Computed values

We ran ωB97M-V//ωB97X-D3(BJ) on the gas-phase fragmentation of POBr3⁺ to Br⁺ and neutral POBr2 (remark: not checked against measurements) and found that its dissociation energy at 0 K is 3.91 eV.

When the gas-phase dissociation ReO3F⁺ → ReO2F + O⁺ is calculated with ωB97M-V//ωB97X-D3(BJ) (remark: not checked against measurements), the dissociation energy at 0 K is 7.19 eV.

When the gas-phase dissociation P2H4⁺ → PH2PH + H⁺ (parent molecule: diphosphane) is calculated with ωB97M-V//ωB97X-D3(BJ) (remark: not checked against measurements), the dissociation energy at 0 K is 7.99 eV.

When the gas-phase dissociation AlMe2(NH2)⁻ → AlMe2⁻ + NH2 is calculated with ωB97M-V//ωB97X-D3(BJ) (remark: not checked against measurements; more diffuse functions might bind the anion more; the ion is at best metastable), the dissociation energy at 0 K is 3.44 eV.

We ran ωB97M-V//ωB97X-D3(BJ) on the gas-phase dissociation Ta(NtBu)(NEtMe)2⁺ (rearranged) → Ta(NtBu)(NEtMe) + NEtMe⁺ (rearranged) (remark: not checked against measurements) and found that its dissociation energy at 0 K is 3.44 eV.

We ran ωB97M-V//ωB97X-D3(BJ) on the gas-phase dissociation ZnEt2(NMe3)⁺ → ZnEt2 + NMe3⁺ (remark: not checked against measurements) and found that its dissociation energy at 0 K is 1.16 eV.

We ran ωB97M-V//ωB97X-D3(BJ) on the gas-phase dissociation GaCl2(PH3)⁺ → GaCl2 + PH3⁺ (remark: not checked against measurements) and found that its dissociation energy at 0 K is 3.53 eV.

We ran ωB97M-V//ωB97X-D3(BJ) on the gas-phase dissociation GaBr⁻ → Ga + Br⁻ (remark: not checked against measurements) and found that its dissociation energy at 0 K is 1.13 eV.

When gas-phase N atom loss from PN⁺ to form P⁺ (parent molecule: phosphorus mononitride) is calculated with ωB97M-V//ωB97X-D3(BJ) (remark: not checked against measurements), the dissociation energy at 0 K is 4.68 eV.

We ran ωB97M-V//ωB97X-D3(BJ) on the gas-phase fragmentation of IrO2F⁺ to F⁺ and neutral IrO2 (remark: not checked against measurements) and found that its dissociation energy at 0 K is 10.47 eV.

When the gas-phase fragmentation of H2NCH2CH2NH2⁺ to H⁺ and neutral NH2CH2CH2NH (parent molecule: ethylenediamine) is calculated with ωB97M-V//ωB97X-D3(BJ) (remark: not checked against measurements), the dissociation energy at 0 K is 9.61 eV.

We ran ωB97M-V//ωB97X-D3(BJ) on the gas-phase dissociation SeCl(OMe)⁻ → Se(OMe)⁻ + Cl (remark: not checked against measurements) and found that its dissociation energy at 0 K is 2.52 eV.

We ran ωB97M-V//ωB97X-D3(BJ) on the gas-phase dissociation CoCl2(OMe2)⁺ → CoCl(OMe2) + Cl⁺ (remark: not checked against measurements) and found that its dissociation energy at 0 K is 7.55 eV.

When the gas-phase dissociation IrCp(CO)(PF3)⁺ → IrCp(PF3) + CO⁺ is calculated with ωB97M-V//ωB97X-D3(BJ) (remark: not checked against measurements; a ground state's spin is unsure), the dissociation energy at 0 K is 9.77 eV.

We ran ωB97M-V//ωB97X-D3(BJ) on the gas-phase dissociation GeMe3(NHtBu)⁺ → GeMe3⁺ + NHtBu (remark: not checked against measurements) and found that its dissociation energy at 0 K is 2.23 eV.

When bond cleavage in isolated RuF3(OH)⁻ giving RuF3⁻ + OH is calculated with ωB97M-V//ωB97X-D3(BJ) (remark: not checked against measurements), the dissociation energy at 0 K is 3.67 eV.

When SiOF(OH)⁻(g) → SiOF(g) + OH⁻(g) is calculated with ωB97M-V//ωB97X-D3(BJ) (remark: not checked against measurements), the dissociation energy at 0 K is 4.59 eV.

We ran ωB97M-V//ωB97X-D3(BJ) on the gas-phase dissociation InCl2(OPh)⁻ → InCl(OPh)⁻ + Cl (remark: not checked against measurements) and found that its dissociation energy at 0 K is 2.78 eV.

We ran ωB97M-V//ωB97X-D3(BJ) on the breakup of the free negative ion Si(O)HBr⁻ into Si(O)H⁻ and Br fragments (remark: not checked against measurements) and found that its dissociation energy at 0 K is 3.00 eV.

We ran ωB97M-V//ωB97X-D3(BJ) on the gas-phase fragmentation of MoF3Cl⁺ to F⁺ and neutral MoF2Cl (remark: not checked against measurements) and found that its dissociation energy at 0 K is 12.56 eV.

When the gas-phase fragmentation of AlF2I⁺ to F⁺ and neutral AlFI is calculated with ωB97M-V//ωB97X-D3(BJ) (remark: not checked against measurements), the dissociation energy at 0 K is 13.86 eV.

We ran ωB97M-V//ωB97X-D3(BJ) on the gas-phase dissociation SnCl2(NEtMe)⁺ → SnCl2 + NEtMe⁺ (rearranged) (remark: not checked against measurements; the ion is at best metastable) and found that its dissociation energy at 0 K is -1.68 eV.

When the breakup of the free negative ion C2F5I⁻ into CF3CFI⁻ and F fragments (parent molecule: pentafluoroiodoethane) is calculated with ωB97M-V//ωB97X-D3(BJ) (remark: not checked against measurements), the dissociation energy at 0 K is 4.01 eV.

When the gas-phase dissociation Mo(iPrCp)2H2⁻ → Mo(iPrCp)H2 + iPrCp⁻ is calculated with ωB97M-V//ωB97X-D3(BJ) (remark: not checked against measurements; the ion is at best metastable), the dissociation energy at 0 K is 2.84 eV.

When the gas-phase dissociation TiF2(NMe2)⁺ → TiF2⁺ + NMe2 is calculated with ωB97M-V//ωB97X-D3(BJ) (remark: not checked against measurements; unsure, as CCSD(T) disagrees), the dissociation energy at 0 K is 3.84 eV.

When the gas-phase dissociation InMe(NH3)⁻ (in loosely held pieces) → In(NH3)⁻ (as loosely held pieces) + CH3 is calculated with ωB97M-V//ωB97X-D3(BJ) (remark: not checked against measurements; the ion is at best metastable; a dipole-bound anion wouldn't show in this basis), the dissociation energy at 0 K is 2.09 eV.

When gas-phase bond cleavage in CoBr(CO)2⁻ yielding Co(CO)2 + Br⁻ is calculated with ωB97M-V//ωB97X-D3(BJ) (remark: not checked against measurements; the double hybrid and the other functionals disagree; unsure, as CCSD(T) disagrees; spin-contaminated), the dissociation energy at 0 K is 1.69 eV.

When the gas-phase dissociation AsH2(OEt)⁺ → AsH2 + OEt⁺ (rearranged) is calculated with ωB97M-V//ωB97X-D3(BJ) (remark: not checked against measurements), the dissociation energy at 0 K is 0.00 eV.

We ran ωB97M-V//ωB97X-D3(BJ) on the reaction Si3Cl8⁺(g) → Si(SiCl3)Cl2(g) + SiCl3⁺(g) (parent molecule: octachlorotrisilane) (remark: not checked against measurements) and found that its dissociation energy at 0 K is 1.63 eV.

We ran ωB97M-V//ωB97X-D3(BJ) on the gas-phase dissociation NEtMe2⁺ → NMe2⁺ + C2H5 (parent molecule: ethyldimethylamine) (remark: not checked against measurements; a ground state's spin is unsure; the ion is taken intact, though it has a lower isomer) and found that its dissociation energy at 0 K is 4.47 eV.

We ran ωB97M-V//ωB97X-D3(BJ) on the gas-phase dissociation SiMe3(Me-amd)⁺ → SiMe2(Me-amd)⁺ + CH3 (Me-amd: N,N'-dimethylacetamidinato) (remark: not checked against measurements) and found that its dissociation energy at 0 K is 0.15 eV.

When the gas-phase dissociation AlH2(NEtMe)⁺ → AlH(NEtMe)⁺ + H is calculated with ωB97M-V//ωB97X-D3(BJ) (remark: not checked against measurements), the dissociation energy at 0 K is 1.83 eV.